Calculated properties

We ran vdW-DF-C09 on W2MoVS8 [Pmm2, #25] (under uniaxial strain of +2% in the [001] direction) and found that its DOS near E_F (about ±0.4 eV) is 0.236 states/eV per atom.

We ran GGA-PBEsol on Ag6BiSbO8 [P2, #3] (fixed Na6BiSbO8 cell) (remark: doubtful) and found that its DOS near E_F (about ±0.4 eV) is 0.406 states/eV per atom.

We ran GGA-PBE on IrNi2GeSi2 [Pmm2] (at 4 GPa) and found that its DOS near E_F (about ±0.4 eV) is 0.268 states/eV per atom.

We ran GGA-PBE on NbW2MoSe8 [Pmm2, #25] (remark: doubtful: the average over energy may be far from the value at the Fermi level itself, and can even change the other way) and found that its DOS near E_F (about ±0.4 eV) is 0.267 states/eV per atom.

We ran optB88-vdW on Ta3Nb4N7 [I4/mmm, #139] (biaxially strained by -1% in the (001) plane) and found that its DOS near E_F (about ±0.4 eV) is 0.455 states/eV per atom.

When Pt4Se5Te3 [P3m1] is calculated with r2SCAN meta-GGA, the DOS near E_F (about ±0.4 eV) is 0.294 states/eV per atom.

When Fe13Co3 [P4/mmm, #123] (under biaxial strain of +3% in the (001) plane, other dimensions fixed) is calculated with GGA-PBE, the DOS near E_F (about ±0.4 eV) is 0.664 states/eV per atom, the spin polarisation near the Fermi level is -24.75 %, the maximum local spin moment is 2.684 Bohr magnetons, the E(ε) − E(0) is 24.44 meV/atom and the half-trace of the in-plane stress tensor (compression negative) is 10.53 GPa.

We ran GGA-PBE on mu-Nb6Fe7 [R-3m] (+2% biaxial strain in the (0001) plane) and found that its DOS near E_F (about ±0.4 eV) is 1.213 states/eV per atom, its spin polarisation near the Fermi level is -8.07 %, its maximum local spin moment is 1.775 Bohr magnetons, its E(ε) − E(0) is 10.86 meV/atom and its half-trace of the in-plane stress tensor (compression negative) is 6.395 GPa.

When hexagonal Laves phase ZrOs2 (biaxially strained by +1.2% in the (0001) plane) is calculated with LAK, the DOS near E_F (about ±0.4 eV) is 0.859 states/eV per atom.

We ran PW91 on Mo9PtTiCu [P4mm] (on the lattice of Mo9PtNiCu) and found that its DOS near E_F (about ±0.4 eV) is 0.873 states/eV per atom.

We ran GGA-PBE on WMo2N3 [Cm, #8] and found that its DOS near E_F (about ±0.4 eV) is 0.471 states/eV per atom and its configurational energy relative to the ordered C2/m structure containing 50% unlike pairs is 0.707 meV/atom.

We ran GGA-PBEsol on FeSb [Cmcm, #63] and found that its DOS near E_F (about ±0.4 eV) is 0.836 states/eV per atom and its maximum local spin moment is 1.442 Bohr magnetons.